Calculations on Al replacing Ge (Al_Ge) in NiPdGeSi (space group Pmn2_1, no. 31) (1/8 substitution) with DFT-PBEsol yield an a-axis lattice constant of 3.414 Å, a b-axis lattice constant of 5.475 Å, a c-axis length of 5.934 Å, an average bond length at the dopant site (8 nearest neighbors) of 2.571 Å and a ΔV_atom/V_atom of -0.213 %.